When TaCu$_{3}$As$_{2}$I$_{2}$ [Cmm2, no. 35] is calculated with PBEsol, the transverse speed of sound in a polycrystal is 1.706 km/s and the elastic Debye temperature is 195.1 K.